At the rev-vdW-DF2 level, HCO on Br-precovered Mo(321) (6.3 Br/nm²) (slab area 1.11 × 10⁻¹⁴ cm² per cell) shows a shortest C-Mo distance (adsorbate C, surface Mo) of 2.15 angstrom, a shortest O-Mo distance (adsorbate O, surface Mo) of 2.08 angstrom, a length of the C–H bond in the adsorbed state of 1.10 angstrom and a length of the C–O bond in the adsorbed state of 1.43 angstrom.